DFT-r2SCAN run on an extra Sb atom in amorphous Al2O3, charge +2, Fermi level at mid-gap, mean over cells' lowest sites (remark: not checked against measurements; a learned potential made the glass) finished: formation energy with μ_Sb = E(bulk Sb) = 3.39 eV, solution energy referenced to the isolated Sb atom = 0.85 eV
r2SCAN+rVV10 on r2SCAN geometries run on an extra Mo atom in amorphous HfAl2O5, charge +3, Fermi level at mid-gap, mean over cells' lowest sites (remark: not checked against measurements; a learned potential made the glass; the glass settled further in some cells) finished: formation energy with μ_Mo = E(bulk Mo) = 1.81 eV, solution energy referenced to the isolated Mo atom = -4.18 eV
r2SCAN+rVV10 on rescaled r2SCAN geometries run on Zr (P63/mmc), O trapped at a vacancy, O next to 5 Zr, including the vacancy's formation, O taken from H2O with release of H2 (remark: not checked against measurements; a site further from the vacancy may bind it more) finished: dissolution energy neglecting zero-point vibrations = -1.26 eV, solution energy with zero-point vibrational energy (ZPVE) evaluated at the r2SCAN level = -1.50 eV
r2SCAN+rVV10 on r2SCAN geometries run on an extra Li atom in amorphous MgSiO3, charge +1, Fermi level at mid-gap, mean over cells' lowest sites (remark: not checked against measurements; a learned potential made the glass; the glass settled further in some cells) finished: formation energy with μ_Li = E(bulk Li) = -2.58 eV, solution energy referenced to the isolated Li atom = -4.20 eV
PBE0-D3(BJ) on r2SCAN+rVV10 geometries run on FSG dielectric (SiOF) with [F] = 7 at.% (Si36F8O68), one HCl molecule, at one cell's lowest site, centred 3.23 Å from the nearest atom of the undisturbed glass, closest contact H to F 2.10 Å (remark: not checked against measurements; the glass is a bond-switching model) finished: dissolution energy (referenced to the free gas, negative if favorable) = -0.43 eV
r2SCAN on r2SCAN+rVV10 geometries run on methyl-terminated OSG (SiCOH) with Me/Si ≈ 0.33 (Si30C10O55H30 cell), one CH4 molecule, at one cell's lowest site, centred 3.07 Å from the nearest atom of the undisturbed glass, closest contact H to H 2.87 Å (remark: not checked against measurements; the glass is a bond-switching model) finished: dissolution energy (referenced to the free gas, negative if favorable) = -0.12 eV
PBE0-D3(BJ) on r2SCAN+rVV10 geometries run on a-Al2SiO5, one H2O molecule, at one cell's lowest site, centred 1.87 Å from the nearest atom of the undisturbed glass, closest contact H to O 1.39 Å (remark: not checked against measurements; a learned potential made the glass; for the intact gas, which may also react with the glass) finished: dissolution energy (referenced to the free gas, negative if favorable) = -1.39 eV
DFT-r2SCAN run on W atom inserted into amorphous Zr41Si11N48, relaxed from the largest voids, mean over sites (remark: not checked against measurements; a learned potential made the glass) finished: formation energy with μ_W = E(bulk W) = 1.75 eV
r2SCAN+rVV10 run on amorphous ZrO2, one Ne atom, at one cell's lowest site, centred 2.38 Å from the nearest atom of the undisturbed glass, closest contact Ne to Zr 2.52 Å (remark: not checked against measurements; a learned potential made the glass) finished: dissolution energy (referenced to the free gas, negative if favorable) = 0.31 eV, solution-energy zero-point correction ΔE_ZPE = 0.04 eV
r2SCAN+rVV10 run on a-C:H with 36 at.% H (modeled as C96H54), one CO2 molecule, at one cell's lowest site, centred 2.8 Å from the nearest atom of the undisturbed glass, closest contact O to H 2.45 Å (remark: not checked against measurements; the glass is a bond-switching model; for the intact gas, which may also react with the glass) finished: dissolution energy (referenced to the free gas, negative if favorable) = -0.52 eV, solution-energy zero-point correction ΔE_ZPE = 0.02 eV
RPBE on r2SCAN geometries run on CoSi2 (Fm-3m, No. 225), W_Co, rich limits set by the pure elements or spontaneous vacancies, ignoring other compounds (remark: not checked against measurements) finished: heat of solution of bulk tungsten at the Co-rich limit = 3.11 eV, heat of solution of bulk tungsten at the Si-rich limit = 1.87 eV
r2SCAN+rVV10 on r2SCAN geometries run on an extra Mo atom in hydrogenated amorphous silicon carbonitride (SiCN:H) with 39% H, charge +2, Fermi level at mid-gap, mean over cells' lowest sites (remark: not checked against measurements; the glass is a bond-switching model; the glass settled further in some cells) finished: formation energy with μ_Mo = E(bulk Mo) = 5.12 eV, solution energy referenced to the isolated Mo atom = -0.86 eV
r2SCAN on r2SCAN+rVV10 geometries run on OSG (SiCOH) with a Si-CH2-Si to Si-O-Si ratio of 1:3 (Si32C16O48H32 cell), one Cl2 molecule, at one cell's lowest site, centred 2.44 Å from the nearest atom of the undisturbed glass, closest contact Cl to H 2.62 Å (remark: not checked against measurements; the glass is a bond-switching model; for the intact gas, which may also react with the glass) finished: dissolution energy (referenced to the free gas, negative if favorable) = -0.11 eV
DFT-r2SCAN run on ZrB2 (P6/mmm), Al on Zr's site, rich limits set by the pure elements or spontaneous vacancies, ignoring other compounds (remark: not checked against measurements; may not be converged with the cell's size) finished: heat of solution of bulk aluminum at the Zr-rich limit = 3.61 eV, heat of solution of bulk aluminum at the B-rich limit = 0.42 eV
PBE0-D3(BJ) on r2SCAN+rVV10 geometries run on amorphous SiCN:H dielectric whose H atomic fraction is 21% (represented by Si46N32C26H28), one NH3 molecule, at one cell's lowest site, centred 2.33 Å from the nearest atom of the undisturbed glass, closest contact N to H 2.18 Å (remark: not checked against measurements; the glass is a bond-switching model; for the intact gas, which may also react with the glass) finished: dissolution energy (referenced to the free gas, negative if favorable) = -0.70 eV
r2SCAN+rVV10 on r2SCAN geometries run on an extra La atom in hydrogenated amorphous carbon (a-C:H) with 36% H, charge 0, mean over cells' lowest sites (remark: not checked against measurements; the glass is a bond-switching model; the glass settled further in some cells) finished: formation energy with μ_La = E(bulk La) = 0.09 eV, solution energy referenced to the isolated La atom = -4.13 eV
PBE0-D3(BJ) on r2SCAN+rVV10 geometries run on amorphous silicon oxycarbide with 9% C and no H (modelled as Si42C10O64), one Cl2 molecule, at one cell's lowest site, centred 3.19 Å from the nearest atom of the undisturbed glass, closest contact Cl to O 3.22 Å (remark: not checked against measurements; the glass is a bond-switching model; for the intact gas, which may also react with the glass) finished: dissolution energy (referenced to the free gas, negative if favorable) = -0.58 eV
DFT-r2SCAN run on Ta2C (P-3m1, No. 164), Ag_Ta, rich limits set by the pure elements or spontaneous vacancies, ignoring other compounds (remark: not checked against measurements) finished: heat of solution of bulk silver at the Ta-rich limit = 4.03 eV, heat of solution of bulk silver at the C-rich limit = 2.93 eV
r2SCAN+rVV10 run on hydrogenated amorphous silicon, with 10% H (modelled as H12Si108), one HCl molecule, at one cell's lowest site, centred 2.2 Å from the nearest atom of the undisturbed glass, closest contact H to H 2.34 Å (remark: not checked against measurements; a learned potential made the glass; for the intact gas, which may also react with the glass) finished: dissolution energy (referenced to the free gas, negative if favorable) = 0.03 eV, solution-energy zero-point correction ΔE_ZPE = 0.03 eV
optB86b-vdW on r2SCAN geometries run on Ti2N (P4_2/mnm, No. 136), Mn_Ti (remark: not checked against measurements) finished: Mn impurity formation energy, referenced to bulk Mn and bulk Ti = 1.73 eV
r2SCAN+rVV10 run on a-Ta2O5, one H2O molecule, at one cell's lowest site, centred 2.3 Å from the nearest atom of the undisturbed glass, closest contact H to O 1.75 Å (remark: not checked against measurements; a learned potential made the glass; for the intact gas, which may also react with the glass) finished: dissolution energy (referenced to the free gas, negative if favorable) = -1.22 eV, solution-energy zero-point correction ΔE_ZPE = 0.13 eV
DFT-r2SCAN run on an extra Al atom in amorphous CaMgSi2O6, charge 0, mean over cells' lowest sites (remark: not checked against measurements; a learned potential made the glass; charge or spin leaves the guest in some cells) finished: formation energy with μ_Al = E(bulk Al) = 0.60 eV, solution energy referenced to the isolated Al atom = -2.99 eV
r2SCAN+rVV10 on r2SCAN geometries run on Sc atom inserted into amorphous SiO2, charge +3, Fermi level at mid-gap, mean over cells' lowest sites (remark: not checked against measurements; a learned potential made the glass) finished: formation energy with μ_Sc = E(bulk Sc) = 1.33 eV, solution energy referenced to the isolated Sc atom = -2.87 eV
r2SCAN+rVV10 on r2SCAN geometries run on added lithium atom in sp²-hybridized amorphous BN, charge +1, Fermi level at mid-gap, mean over cells' lowest sites (remark: not checked against measurements; the glass is a bond-switching model; the glass settled further in some cells) finished: formation energy with μ_Li = E(bulk Li) = -1.71 eV, solution energy referenced to the isolated Li atom = -3.33 eV
RPBE on rescaled r2SCAN geometries run on Cu (Fm-3m, No. 225), O bound to a monovacancy, O next to 4 Cu, including the vacancy's formation, O taken from O2 gas (remark: not checked against measurements) finished: dissolution energy neglecting zero-point vibrations = 0.62 eV, solution energy with zero-point vibrational energy (ZPVE) evaluated at the r2SCAN level = 0.63 eV
r2SCAN+rVV10 on r2SCAN geometries run on an extra Ga atom in phosphosilicate glass with one P to eight Si, charge +3, Fermi level at mid-gap, mean over cells' lowest sites (remark: not checked against measurements; the glass is a bond-switching model) finished: formation energy with μ_Ga = E(bulk Ga) = 5.03 eV, solution energy referenced to the isolated Ga atom = 2.00 eV
PBEsol on r2SCAN geometries run on an extra Co atom in amorphous Si3N4, charge +1, Fermi level at mid-gap, mean over cells' lowest sites (remark: not checked against measurements; a learned potential made the glass; the guest binds to a flaw of the glass in some cells) finished: formation energy with μ_Co = E(bulk Co) = 1.99 eV, solution energy referenced to the isolated Co atom = -3.83 eV
RPBE on r2SCAN geometries run on In atom inserted into amorphous TaN, relaxed from the largest voids, mean over sites (remark: not checked against measurements; a learned potential made the glass) finished: formation energy with μ_In = E(bulk In) = 2.01 eV
PBE0-D3(BJ) on r2SCAN+rVV10 geometries run on phosphosilicate glass (P/Si molar ratio 0.125, simulated as Si32P4O74), one NH3 molecule, at one cell's lowest site, centred 2.41 Å from the nearest atom of the undisturbed glass, closest contact H to O 1.80 Å (remark: not checked against measurements; the glass is a bond-switching model) finished: dissolution energy (referenced to the free gas, negative if favorable) = -0.68 eV
RPBE on rescaled r2SCAN geometries run on TiAl (P4/mmm, No. 123), P_i, most stable site, P next to 4 Ti and 2 Al, P taken from P2 gas (remark: not checked against measurements; run without spin, though r2SCAN would give the crystal moments) finished: dissolution energy neglecting zero-point vibrations = 0.17 eV, solution energy with zero-point vibrational energy (ZPVE) evaluated at the r2SCAN level = 0.23 eV
DFT-r2SCAN run on Co atom inserted into amorphous HfO2, charge +1, Fermi level at mid-gap, mean over cells' lowest sites (remark: not checked against measurements; a learned potential made the glass) finished: formation energy with μ_Co = E(bulk Co) = 1.06 eV, solution energy referenced to the isolated Co atom = -3.57 eV
DFT-r2SCAN run on TaSi2 (P6222), W on Si's site, rich limits set by the pure elements or spontaneous vacancies, ignoring other compounds (remark: not checked against measurements) finished: heat of solution of bulk tungsten at the Ta-rich limit = 1.95 eV, heat of solution of bulk tungsten at the Si-rich limit = 2.64 eV